Calculated properties

Task: estimate the DFT-r2SCAN result for ZrNiSi<sub>2</sub> [No. 63].
Answer: bulk modulus K 169 GPa